Calculated properties

r2SCAN run on TiOF2 [I41] finished: calculated minimum direct energy gap = 4.45 eV